Mg3SnSe2Te2 in Pmmm by DFT (PBEsol) => formation enthalpy -0.8 eV per atom